First-principles data

Compound	Symmetry	Case	Functional	Remark	Result
Hf3NiSi4	Pm	-	r2SCAN	-	density of states within about 0.2 eV of the Fermi level 0.433 states/eV per atom
CoNiSi4	P4/mmm	-2.4% biaxial strain in the (001) plane	revPBE	-	density of states within about 0.2 eV of the Fermi level 0.187 states/eV per atom; energy relative to the unstrained cell 10.03 meV/atom; mean in-plane stress, positive in tension -5.213 GPa
ThAl2C	R-3m	-	vdW-DF-cx	doubtful: it includes the strain energy of another functional's geometry	energy of formation 0.1 eV/atom
Ni7Al2Ga2	P-6m2	-3% biaxial (0001) strain at constant perpendicular cell length	PBE	-	mean distance to the nearest neighbour 2.342 Å; shortest distance from Ni to its first shell of neighbours 2.245 Å; longest distance from Ni to its first shell of neighbours 2.675 Å